Computed values

Sn2HfPbO6 in P4mm, No. 99 was studied in RS-DDH, where its calculated smallest direct gap equals 3.497 eV.

Within r²SCAN, NaLaTi2O6 in P4/mmm, No. 123 (at p = 10 GPa) is found to have a calculated smallest direct gap of 2.728 eV.

MgHg2STe2 in Cm, No. 8 was studied in HSE06, where its calculated smallest direct gap equals 0.847 eV and its hole mass (harmonic mean over directions) equals 0.195 m_e.

CdZrF6 in R-3, No. 148 was studied in PBE0, where its calculated smallest direct gap equals 9.413 eV.

Within TPSS, IrAuS4 in P2/m, No. 10 is found to have a calculated smallest direct gap of 0.917 eV.

9R-ZnS was studied in EV93, where its calculated smallest direct gap equals 2.819 eV. As measured, ZnS (sphalerite, F-43m) has a band gap of 3.8 eV (p-type).

NbIrPb in F-43m, No. 216 was studied in LDA, where its calculated smallest direct gap equals 1.162 eV.

Pb4GeS2Se3 in R-3m (-0.5% biaxial strain in the (11-20) plane) was studied in r2SCAN+rVV10, where its calculated smallest direct gap equals 0.460 eV.

BiN2F5 in Immm, No. 71 (+3% biaxial (100) strain at constant perpendicular cell length) was studied in GW (G₀W₀@r2SCAN), where its calculated smallest direct gap equals 6.748 eV.

Within HSE06+D3, C10H7Br2NO3S in P-1, No. 2 is found to have a calculated smallest direct gap of 3.798 eV.

ordered BaHf0.75Ti0.25O3 in Amm2, No. 38 was studied in GGA-PBEsol, where its calculated smallest direct gap equals 3.054 eV.

rock-salt NaF was studied in HSE06@PBE, where its calculated smallest direct gap equals 8.512 eV. In the lab, it shows a band gap of 11.5 eV (approximate value).